At the r²SCAN+rVV10 level, a Cl atom (bonded to W, and to Ni of the surface; one of 2 alike) of intact adsorbed WCl5 on bare NiSi(010), in the setting Pnma, whose b is the shortest axis (coverage 0.89 per nm²) (remark: the thin slab distorts; the surface is metastable, as it has a lower form; at best metastable, as a reacted form is lower) shows a bond length Cl-W of 2.61 Å, a bond length Cl-Ni (to the surface) of 2.37 Å and a height above the adsorbate-free surface's top heavy atom of 2.0 Å.
According to r²SCAN+rVV10, a Cl atom (in Cl4W; bonded to W, and to Ru of the surface) of reacted WCl6 (split into Cl4W (on O and Ru) and 2 × Cl (on Ru)) on Ru(0001) with a quarter monolayer of atomic oxygen adsorbed at hcp hollows in a (2×2) arrangement (coverage 0.99 per nm²) (remark: other products may be lower) has a bond length Cl-W of 2.34 Å, a bond length Cl-Ru (to the surface) of 2.41 Å and a height above the adsorbate-free surface's top heavy atom of 1.3 Å.